DFT results

Crystal & Space group & Case & Method & Remark & Substitution energy [eV] \\
\hline
Ca$_6$In$_2$O & Fm$\bar{3}$m, No. 225 & sulfur incorporated on the oxygen sublattice (S$_\text{O}$), 1-in-4 replacement & OFR2 & doubtful: it includes the strain energy of another functional's geometry & 2.38 \\
germanium & P$\bar{3}$m1, No. 164 & substitutional vanadium atom, 1-in-36 replacement & DFT-LDA & doubtful: it includes the strain energy of another functional's geometry & 2.51 \\
Y2Pd5Si2 & P4/mmm & Ge substituting for Si, 1 in 8 & r2SCAN meta-GGA & - & 0.43 \\
indium monobismuthide & P4/nmm, No. 129 & sulfur incorporated on the bismuth sublattice (S$_\text{Bi}$), 1-in-16 replacement & DFT-LDA & doubtful: it includes the strain energy of another functional's geometry & -0.69 \\
YSc7 & Fm-3m & La substituting for Y, 1 in 4 & DFT (PBEsol) & - & 0.04 \\
AuGa$_5$Te$_8$ & C2, No. 5 & iodine incorporated on the tellurium sublattice (I$_\text{Te}$) (site 2 of 4), 1-in-16 replacement & DFT (PBEsol) & doubtful & 0.12 \\
Mg$_2$NiRhSb$_2$ & C2/c, No. 15 & bismuth incorporated on the antimony sublattice (Bi$_\text{Sb}$), 1-in-8 replacement & OFR2 & doubtful: it includes the strain energy of another functional's geometry & 0.62 \\
NbMo2ReS8 & Pmm2 & As substituting for S (next to 1 Mo and 2 Re), 1 in 16 & r2SCAN meta-GGA & doubtful: it includes the strain energy of another functional's geometry & 0.32 \\